{"compound": "unsupported 6-cation-layer ZrO₂ (111) slab cleaved from the monoclinic P21/c phase", "system": "bare, doped with 1 Ge for Zr per 49 Å² cell, dopants in the second cation layer", "method": "LDA on r²SCAN+rVV10 geometries", "remark": "the same calculation in r2SCAN+rVV10 missed its lab check", "segregation energy from the film's middle (negative if favorable) [eV per Ge]": -0.388}